DFT results

r2SCAN predicts that a neutral Al vacancy in Sr3NiAl3Ge2 [P31m] (27-atom cell, from the pure elements) has an energy of formation of 1.2 eV.
PBEsol predicts that a neutral Pd vacancy (site 2 of 3) in Ba<sub>2</sub>SrPd<sub>4</sub>Sn<sub>3</sub> [P-4m2, No. 115] (30-atom cell, from the pure elements) has an energy of formation of 1.2 eV.
MACE-MPA-0 (machine-learned potential) predicts that a neutral N vacancy (next to 3 Nb and 3 V) in Nb<sub>3</sub>V<sub>2</sub>C<sub>2</sub>N<sub>3</sub> [P3m1, No. 156] (40-atom cell, from the pure elements) has an energy of formation of 2.4 eV.
HSE06 gives a neutral S vacancy (site 6 of 7) in Cd<sub>7</sub>ZnS<sub>7</sub>Te [R3m, No. 160] (48-atom cell, from the pure elements) (remark: doubtful: it includes the strain energy of another functional's geometry) an energy of formation of 3.0 eV.